Compound & Symmetry & System & Method & Remark & Result \\
\hline
reaction ScHCp2* → ScCp2* + H* on Al/Sc-terminated Al3Sc(111) & - & - & harmonic transition-state theory on r2SCAN+rVV10//rev-vdW-DF2 & the same calculation in rev-vdW-DF2 missed its lab check on barriers & log10(k_f/s⁻¹) at 200 °C 11.7; log10(k_f/s⁻¹) at 300 °C 12.0; log10(k_f/s⁻¹) at 400 °C 12.2; common logarithm of the rate constant of the back reaction in s⁻¹ per site, at 300 °C and unit coverages 11.3 \\
cubic W & #229 & In at a substitutional site (In(W)) & RPBE + defect scattering theory & spin-orbit coupling would change it & specific residual resistivity (dilute limit) 8.92 μΩ cm per at.% \\
Si44N62H26 model of a-SiN:H with 20% hydrogen content & - & one NH3 molecule, passing through a ring of 8 Si and 8 N at one periodic cell's bottleneck, centred 1.26 Å from the nearest atom of the undisturbed structure, closest contact 1.48 Å between H of the gas and N of the glass & transition-state theory on r2SCAN+rVV10 & not checked against measurements; the glass is a bond-switching model; for the intact gas, which may also react with the glass; uncertain by an order of magnitude or more; a real film may be far more permeable & log10(P in mol/m/s/Pa) for the given cell, dilute-gas regime, 200 °C -36.0; log10(P in mol/m/s/Pa) for the given cell, dilute-gas regime, 400 °C -30.2 \\
acid dissociation [Zn(NH3)3(H2O)3]²⁺ ⇌ [Zn(NH3)3(OH)]⁺ + 2 H2O + H⁺ in water & - & - & PBE0-D3(BJ)/SMD//B3LYP-D4 with 12 explicit outer waters & the same calculation in ωB97M-V/SMD missed its lab check; the method's mean absolute error on like measurements is 2.2 log units & −log₁₀ K_a (T = 25 °C) 4.2 \\
cubic InP & #216 & glide on (111) with slip vector 1/2[1-10], shuffle plane, p-type with a carrier density of 2×10²⁰ cm⁻³ & LDA on r2SCAN geometries & not checked against measurements & unstable stacking fault energy γ_usf with relaxation only normal to the slip plane 931 mJ/m² \\
Ga(acac)3 on hydroxylated α-Al2O3(0001) (15.3 bridging OH/nm²) & - & not dissociated, surface concentration 0.73E14 cm-2 & r2SCAN+rVV10 & - & surface preparation energy (distortion to the adsorption geometry) 0.10 eV; E(adsorbate in adsorbed geometry) − E(relaxed free adsorbate) 0.42 eV; interaction energy of the deformed adsorbate and surface -1.56 eV; nonlocal correlation contribution to the adsorption energy (dispersion) -0.88 eV \\
fluorine atom bound to the bare rhodium(111) surface & - & at an adsorbate coverage of 1.01 per square nanometre & r2SCAN+rVV10 & this method missed its lab check & adsorption energy E_ads (negative = exothermic) -3.74 eV; ΔE_ads relative to ½ F2(g) -2.88 eV \\
reactant complex of the gas-phase abstraction Pt(acac)2 + H → Pt(CH3C(O)CHC(CH2)O)(acac) + H2 & - & doublet; acac: acetylacetonate & ωB97X-D3(BJ) & - & C–H distance (bond broken in the reaction) 1.10 Å; Mayer bond order of the C–H bond broken in the reaction 0.95; H–H distance (bond formed in the reaction) 4.55 Å; MBO(H–H) for the bond made in the reaction 0.00 \\
substitutional N on one Si site 3.1 Å below the Si-terminated C54-TiSi2(111) surface & - & shortest axis a, longest axis c, nitrogen relaxes out of the lattice site & BEEF-vdW on rescaled rev-vdW-DF2 geometries & the same calculation in rev-vdW-DF2 missed its lab check on pure metals; the clean surface is partly reconstructed; a host atom moved far off its site & formation energy of substitutional N at the Si site relative to NH3(g) − 3/2 H2(g) and Si(s) 2.46 eV \\
neutral Ag atom interacting with a neutral Tl atom in vacuum & - & pair energy minus the sum of the isolated-atom energies, lowest state found & scalar-relativistic PBE0 & not checked against measurements; lacks spin-orbit coupling, which matters here & interaction energy at a separation of 1.2 Å 136.5 eV; interaction energy at a separation of 1.3 Å 89.92 eV; interaction energy at a separation of 1.4 Å 58.94 eV; interaction energy at a separation of 1.5 Å 38.17 eV; interaction energy at a separation of 1.6 Å 24.56 eV; interaction energy at a separation of 1.8 Å 9.321 eV \\
freestanding (001)-oriented ZrO2 thin film 6 cation layers thick, cut from the ferroelectric orthorhombic Pca2_1 phase & - & polarization along c, per 27 Å² cell: 3 H2O on each side, 1 H⁺ removed from the positive side and added to the negative side & HSE06 on r2SCAN+rVV10 geometries & not checked against measurements; some molecules are loosely bound and turn easily; sensitive to the arrangement of H & ΔE_vac (P+ surface minus P− surface) 1.01 eV \\
β-Si3N4(0001) with 6.0 NH2 and 6.0 NH per nm² & - & Sn atom (bonded to 4 Cl, and to N of the surface) of intact adsorbed SnCl4, coverage 0.67 per nm² & PBEsol ΔSCF on r2SCAN+rVV10 geometries & its lab check passed, but had no case like this; its calibration, in a metal, may not carry over; less sure, as electrons probably drifted into a level that the hole pulls down & Sn 3d5/2 XPS binding energy referred to the vacuum level of the surface before adsorption and calibrated to a single measured peak 491.49 eV \\
tetragonal Sn4RuMg & #140 & r²SCAN geometry & r2SCAN+SOC + Boltzmann transport with a constant mean free path & not checked against measurements & three-axis average of the transverse orbital MR at a field-mean free path product of 100 T nm 4.5 %; three-axis average of the transverse orbital MR at a field-mean free path product of 1000 T nm 130 %; longitudinal orbital magnetoresistance Δρ/ρ at Bℓ = 100 T nm, averaged over three axes 1.6 %; longitudinal orbital magnetoresistance Δρ/ρ at Bℓ = 1000 T nm, averaged over three axes 21 % \\
gas-phase reaction Al(OiPr)3 + H2S → Al(OiPr)2(SH) + iPrOH & - & - & ωB97M-V//PBE0-D3(BJ) & not checked against measurements & ΔH_rxn at 298 K 27.8 kJ/mol; Gibbs free energy change of the reaction at 298 K and 1 bar 15 kJ/mol; Gibbs free energy change of the reaction at 500 K and 1 bar 4 kJ/mol; Gibbs free energy change of the reaction at 700 K and 1 bar -8 kJ/mol \\
the gas-phase dissociative electron attachment e⁻ + AlMe2(acac) → AlMe(acac)⁻ + CH3 & - & acac: acetylacetonato & r2SCAN-D4//ωB97X-D3(BJ) & not checked against measurements; a ground state's spin is unsure & 0 K thermochemical threshold energy 2.59 eV \\
amorphous InGaZnO4 & - & In atom (with a share of the trapped electrons; neighbours O at 2.10, 2.16, 2.25 and 2.26 Å; nearest metal Ga at 2.63 Å; 1.86 Å from the defect) at an O vacancy (charge 0; the missing O was bonded to 2 In and 1 Ga; nearest metals Ga at 1.7 Å, In at 1.9 Å, In at 2.7 Å, In at 3.5 Å and In at 3.6 Å) & HSE06 ΔSCF on r2SCAN geometries & not checked against measurements; a learned potential made the glass & XPS chemical shift ΔE_b of the In 3d level relative to its mean in the defect-free film -0.71 eV \\
decomposition of adsorbed cyclo[CCHCHCHCH] to adsorbed cyclo[CCCHCHCH] and adsorbed H on Si-terminated PtSi(011) (cell axes b < a < c) & - & - & r2SCAN+rVV10//rev-vdW-DF2 & not checked against measurements & ΔE_r (each adsorbed species calculated separately) -0.05 eV \\
a-Ga-Zn-O (cation ratio Ga:Zn = 1:5) & - & Ga atom (neighbours O at 1.83, 1.84 and 1.90 Å; nearest metal Zn at 2.72 Å; 1.83 Å from the defect) with the most spin in its sphere at an O vacancy (charge +1; the missing O was bonded to 1 Ga and 3 Zn; nearest metals Ga at 1.8 Å, Zn at 2.3 Å, Zn at 2.3 Å, Zn at 2.4 Å and Zn at 3.5 Å) & DFT (r2SCAN) & a learned potential made the glass; this form is never the stable one in HSE06 & s contribution to the local spin moment in the PAW sphere 0.087 electrons; p contribution to the atom's net spin in its projector augmented-wave (PAW) sphere 0.099 electrons; spin-up minus spin-down d occupation in the atom's PAW sphere 0.007 electrons \\
zinc-blende GaP & F-43m & W on Ga's site, net spin 1 μB at charge 0 and 0 μB at charge -1 & HISS & such barriers missed their lab check, and real ones can be far lower & classical thermal barrier for electron capture from the 1D configuration-coordinate model, starting charge state 0 1.06 eV; Marcus barrier height for electron trapping at the defect with charge 0 1.06 eV \\
single N-for-O substitution in an amorphous oxide with cation composition In:Ga:Zn = 3:1:1 & - & site-averaged value & HSE06 (relaxed in HSE06) & a learned potential made the glass; not checked against measurements, and a related check on crystals missed & transition level ε(+1/0) measured down from the CBM 0.46 eV; transition level ε(0/-1) measured down from the CBM 0.51 eV; transition level ε(+1/-1) measured from the VBM 1.76 eV; transition level ε(+1/0) measured from the VBM 1.84 eV; transition level ε(0/-1) measured from the VBM 1.79 eV \\
hydroxyl-terminated bixbyite In2O3(111) with 3.4 bridging OH groups per square nanometer & - & surface In atom (bonded to 5 O, and to N of the adsorbate; 1.2 Å below the adsorbate-free surface's top heavy atom) beside the adsorbed product of the step OH* + aniline → NHPh* + H2O, surface concentration Γ = 0.56 nm⁻² & r2SCAN on r2SCAN+rVV10 geometries & the product may have lower forms & ground-state QTAIM charge of In 1.91 e; atoms-in-molecules (AIM) charge on In with the core vacancy present and its charge counted 2.33 e \\
a-Ga-Zn-O (cation ratio Ga:Zn = 1:1) & - & Ga atom (neighbours O at 1.81, 1.81, 1.85 and 1.86 Å; nearest metal Zn at 2.86 Å; 4.75 Å from the defect) at an O vacancy (charge +1; the missing O was bonded to 1 Ga and 2 Zn; nearest metals Ga at 1.8 Å, Zn at 2.1 Å, Zn at 2.2 Å, Ga at 2.9 Å and Ga at 3.3 Å) & HSE06 on r2SCAN geometries & not checked against measurements; a learned potential made the glass; this method's Ga and In couplings were 30 to 70% too small in two measured radicals; the isotropic part lacks core polarization; this form is never the stable one in HSE06 & isotropic average Tr(A)/3 of the ⁶⁹Ga hyperfine tensor 99.0 MHz; smallest-magnitude principal value of the ⁶⁹Ga hyperfine tensor 93.0 MHz; ⁶⁹Ga hyperfine principal value (intermediate in magnitude) 94.0 MHz; largest-magnitude principal component of the gallium-69 hyperfine interaction 111 MHz \\
hR6-CaSi2 & - & - & DFT-PBEsol & not checked against measurements & squared Drude plasma frequency (ħω_p)² along a 10.5 eV²; c-axis Drude plasma energy squared 5.67 eV² \\
gas-phase dissociative ionization e⁻ + Hdmamp → (CH3)2NCH2C(CH3)2 + OH⁺ + 2 e⁻ & - & parent molecule: 1-dimethylamino-2-methyl-2-propanol & B2GP-PLYP-D3(BJ)//ωB97X-D3(BJ) & this method's mean absolute error is over its lab check's limit & 0 K thermochemical threshold energy 16.86 eV \\